{"compound": "RbTl2UBr6", "space_group": "R3, no. 146", "method": "r2SCAN+U shifted to the HSE06 gap", "refractive index at long wavelengths": 1.83, "electronic permittivity": 3.36, "refractive index at 589 nm": 1.90, "birefringence at long wavelengths": 0.019, "birefringence at 589 nm": 0.021, "Abbe number": 16}
{"compound": "Cs2C2", "space_group": "P-62m, no. 189", "method": "r2SCAN", "distance to the next valence band [eV]": 0.11}